[r2SCAN] Pd3YbB in Pm-3m: reflectance (450 nm) = 49 %, reflectance (550 nm) = 54 %, reflectance (633 nm) = 47 %, reflectance (650 nm) = 45 %
[r2SCAN] CuZn5 in P-62m: reflectance (450 nm) = 75 %, reflectance (550 nm) = 69 %, reflectance (633 nm) = 65 %, reflectance (650 nm) = 63 %
[r2SCAN] ZnIrRh6 in C2/m: reflectance (450 nm) = 75 %, reflectance (550 nm) = 78 %, reflectance (633 nm) = 81 %, reflectance (650 nm) = 81 %
[r2SCAN] Zn3Pd4Y2 in Cmce: reflectance (450 nm) = 48 %, reflectance (550 nm) = 55 %, reflectance (633 nm) = 59 %, reflectance (650 nm) = 60 %
[r2SCAN] GaNi9Si2 in P4/mmm: reflectance (450 nm) = 64 %, reflectance (550 nm) = 68 %, reflectance (633 nm) = 69 %, reflectance (650 nm) = 69 %
[r2SCAN] Nb15Ta in Cmmm: reflectance (450 nm) = 57 %, reflectance (550 nm) = 53 %, reflectance (633 nm) = 53 %, reflectance (650 nm) = 54 %
[r2SCAN] LaN2 in C2/c: reflectance (450 nm) = 23 %, reflectance (550 nm) = 34 %, reflectance (633 nm) = 52 %, reflectance (650 nm) = 56 %
[r2SCAN] Ni2La3Si3 in Cmcm: reflectance (450 nm) = 48 %, reflectance (550 nm) = 50 %, reflectance (633 nm) = 47 %, reflectance (650 nm) = 47 %
[r2SCAN] Mg6YLa2 in P6/mmm: reflectance (450 nm) = 65 %, reflectance (550 nm) = 70 %, reflectance (633 nm) = 66 %, reflectance (650 nm) = 66 %
[r2SCAN] Ag2PdY3 in P4/mmm: reflectance (450 nm) = 32 %, reflectance (550 nm) = 40 %, reflectance (633 nm) = 51 %, reflectance (650 nm) = 54 %
[r2SCAN] MoFe2GaN in P4/mmm: reflectance (450 nm) = 54 %, reflectance (550 nm) = 53 %, reflectance (633 nm) = 55 %, reflectance (650 nm) = 55 %
[r2SCAN] AuLaSi3 in P2/m: reflectance (450 nm) = 53 %, reflectance (550 nm) = 53 %, reflectance (633 nm) = 52 %, reflectance (650 nm) = 53 %